Simulation summary

With HSE06 hybrid DFT, we obtain for ordered Ag2PtIn0.5Al0.5 (P-6m2) (remark: doubtful) an average DOS within approximately ±0.2 eV of the Fermi level of 0.248 states/eV per atom.
Calculations on antifluorite sodium selenide with PET-OMAD-S (machine-learned potential) yield a Poisson's ratio from the Hill-averaged bulk and shear moduli of 0.252, a v_L (polycrystal) of 3.963 km/s, a transverse elastic wave velocity in the polycrystal of 2.282 km/s and an elastic Debye temperature θ_D of 254.7 K.
Calculations on Ru1 Ta2 (I4/mmm) with DFT (PBEsol) yield a formation enthalpy of -0.3 eV/atom.
Calculations on Cu1 In1 Sb1 (F-43m) with LDA (VWN) yield a theoretical E_gap of 0.0 eV.
Calculations on NbMo2W (P4/mmm) with r2SCAN meta-GGA yield a mean atomic volume of 16 A^3/atom.
With r2SCAN meta-GGA, we obtain for Ge2 Sn1 (P-3m1) (under biaxial strain of +0.5% in the (0001) plane) a lattice parameter a of 4.254 angstrom, a length of lattice vector c of 10.36 angstrom, a crystal density of 5.401 g cm⁻³, a mean nearest-neighbour distance of 2.516 angstrom, a shortest Ge–X distance (X in the first shell) of 2.461 angstrom and a longest Ge–X distance (X = first-shell neighbor) of 2.625 angstrom.
With rev-vdW-DF2, we obtain for AlTe (P63/mmc) an average DOS within approximately ±0.2 eV of the Fermi level of 0.290 states/eV per atom, an average Fermi velocity of 5.430 10⁵ m/s and an energy relative to the R3m phase of 260.7 meV atom⁻¹.
Calculations on Ta5Rh (P4/mmm) (-1% biaxial strain in the (001) plane) with HSE06 hybrid DFT (remark: without LO-TO splitting) yield a highest phonon wavenumber at q = 0 (without LO–TO splitting) of 197 1/cm.
With DFT-LDA, we obtain for As1 Na2 Rb1 (Fm-3m) a min. optical phonon freq. at Γ (imag. as negative) of 83.37 1/cm.
With PET-OMat-S+D3(BJ) (machine-learned potential), we obtain for Ga1 Sb1 Sr1 (P3m1) a min. optical phonon freq. at Γ (imag. as negative) of 117.5 1/cm.
Calculations on BaTl2S4 (Cccm) with HSE06 hybrid DFT yield a mean atomic volume of 29 A^3/atom.
Calculations on MgCuPtAl (F-43m) with r2SCAN meta-GGA yield a mean atomic volume of 14 A^3/atom.